Simulation summary

Compound; System; Functional; Remark; Result
Sr/BeTe (110) contact; -; r2SCAN with HSE06 band edges; "this method failed a lab check: a barrier's change between two contacts on one III–V crystal; this method failed a lab check: a barrier's change between two nitrides or other such compounds on Si or Ge"; "electron barrier height 1.04 eV; hole barrier height 1.37 eV"
RhGe/AlSb (001) contact; -; r2SCAN with HSE06 band edges; "this method failed a lab check: a barrier's change between two contacts on one III–V crystal; this method failed a lab check: a barrier's change between two nitrides or other such compounds on Si or Ge"; "electron barrier height 0.95 eV; hole barrier height 0.62 eV"
Se in place of Si at the interface of NiSi(101) on Si(111); 1.95×10¹⁴ per cm²; HSE; "an idealized interface; the same calculation in r2SCAN failed its lab check"; "n-type Schottky barrier height 0.42 eV; p-type Schottky barrier height 0.74 eV"
ZrVSi/AlN (000-1) contact; -; r2SCAN with HSE06 band edges; this method failed its lab check; "electron barrier height 2.63 eV; hole barrier height 2.98 eV"
1L-WSe2 contacted by Pb (111); -; r2SCAN+rVV10 with HSE06 band edges; this method failed a lab check: a barrier's change between two contacts, against spectra; "electron barrier height 0.529 eV; hole barrier height 1.221 eV"
AuSn/diamond (111) contact; -; r2SCAN with HSE06 band edges; this method failed its lab check; "electron barrier height 3.98 eV; hole barrier height 1.32 eV"
TiB/Si (110) contact; -; r2SCAN with HSE06 band edges; this method failed its lab check; "electron barrier height 0.41 eV; hole barrier height 0.71 eV"
PdGa5 on GaN(10-10); -; r2SCAN with HSE06 band edges; this method failed its lab check; "electron barrier height 1.06 eV; hole barrier height 2.10 eV"
I4/mcm Fe2B (001) contact on Pna21 CdP2 (010); -; r2SCAN+rVV10 with HSE06 band edges; this method failed a lab check: a barrier's change between two metals on one substrate; "electron barrier height 1.32 eV; hole barrier height 0.80 eV"
TiS/3C-SiC (110) contact; -; r2SCAN with HSE06 band edges; this method failed its lab check; "electron barrier height 0.53 eV; hole barrier height 1.69 eV"
LaAlO3 (11−20)/Pt (001) interface; -; r2SCAN+rVV10 with HSE06 band edges; -; electron barrier height 2.27 eV
Fddd TiSi2(010) on Cmc21 Zn2PN3(100); -; r2SCAN+rVV10 with HSE06 band edges; this method failed a lab check: a barrier's change between two metals on one substrate; "electron barrier height 1.72 eV; hole barrier height 2.49 eV"
ScSi on ZnO(0001); -; r2SCAN with HSE06 band edges; this method failed its lab check; "electron barrier height -0.07 eV; hole barrier height 2.57 eV"
Ta2B on β-Ga2O3(010); -; r2SCAN with HSE06 band edges; this method failed its lab check; "electron barrier height 0.40 eV; hole barrier height 3.78 eV"
Pbam Ti9Se2 (100) contact on I4/mmm Ba2ZnN2 (110); -; r2SCAN+rVV10 with HSE06 band edges; this method failed a lab check: a barrier's change between two metals on one substrate; "electron barrier height -0.10 eV; hole barrier height 1.28 eV"
Pnnm Pd2B(010) on I4/mmm Ca4Bi2O(001); -; r2SCAN+rVV10 with HSE06 band edges; this method failed a lab check: a barrier's change between two metals on one substrate; "electron barrier height 1.41 eV; hole barrier height -0.48 eV"
monolayer phosphorene on IrO2(110); -; r2SCAN+rVV10 with HSE06 band edges; "the sheet didn't stay whole; this method failed a lab check: a barrier's change between two contacts, against spectra"; "electron barrier height 0.306 eV; hole barrier height 1.211 eV"
Sb segregated on the Si site at the C49-TiSi2(131)/Si(111) contact interface; 1.3·10¹⁴ at./cm²; r²SCAN; "an idealized interface; this method failed its lab check"; "n-type Schottky barrier height 0.53 eV; p-type Schottky barrier height 0.25 eV"
P63/mmc Ti2GaN(10-10) on P63/mmc AgCoO2(10-12); -; r2SCAN+rVV10 with HSE06 band edges; this method failed a lab check: a barrier's change between two metals on one substrate; "electron barrier height 1.33 eV; hole barrier height 1.46 eV"
P4/mmm FeNi(100) on F-43m ZnTe(110); -; r2SCAN+rVV10 with HSE06 band edges; this method failed a lab check: a barrier's change between two metals on one substrate; "electron barrier height 1.01 eV; hole barrier height 1.02 eV"
Ti2Cu3/InAlP2 (001) contact; -; r2SCAN with HSE06 band edges; this method failed its lab check; "electron barrier height 0.90 eV; hole barrier height 1.33 eV"
Na/AlN (10-10) contact; -; r2SCAN with HSE06 band edges; this method failed its lab check; "electron barrier height 2.31 eV; hole barrier height 3.30 eV"
Pt2Si/Si (110) contact, with As segregation; -; r2SCAN with HSE06 band edges; this method failed its lab check; "electron barrier height 0.46 eV; hole barrier height 0.66 eV"
W/CdS (0001) contact; -; r2SCAN with HSE06 band edges; "this method failed a lab check: a barrier's change between two contacts on one III–V crystal; this method failed a lab check: a barrier's change between two nitrides or other such compounds on Si or Ge"; "electron barrier height -0.17 eV; hole barrier height 2.34 eV"
TaC/AlGaN2 (000-1) contact; -; r2SCAN with HSE06 band edges; this method failed its lab check; "electron barrier height 1.47 eV; hole barrier height 2.72 eV"
La5Si3/Si (100) contact, with Ge segregation; -; r2SCAN with HSE06 band edges; this method failed its lab check; "electron barrier height 0.31 eV; hole barrier height 0.81 eV"
Mo(110)/4H-SiC(0001) interface with Ge on the Si site; 1.22·10¹⁴ at./cm²; r²SCAN; "the cell has a built-in field; an idealized interface; this method failed its lab check on Si and Ge"; "n-type Schottky barrier height 1.70 eV; p-type Schottky barrier height 0.90 eV"
VPt/AlGaN2 (10-10) contact; -; r2SCAN with HSE06 band edges; this method failed its lab check; "electron barrier height 1.99 eV; hole barrier height 2.19 eV"
P-6m2 NbN (10-10) contact on P212121 As2O5 (100); -; r2SCAN+rVV10 with HSE06 band edges; this method failed a lab check: a barrier's change between two metals on one substrate; "electron barrier height -0.05 eV; hole barrier height 3.84 eV"
Zr6FeAl2 on InAlAs2(001); -; r2SCAN with HSE06 band edges; this method failed its lab check; "electron barrier height 0.38 eV; hole barrier height 0.98 eV"
Ni2Si/O-terminated diamond (111) contact; -; r2SCAN with HSE06 band edges; this method failed its lab check; "electron barrier height 2.77 eV; hole barrier height 2.52 eV"
Ag3Sb/BeTe (110) contact; -; r2SCAN with HSE06 band edges; this method failed its lab check; "electron barrier height 1.90 eV; hole barrier height 0.51 eV"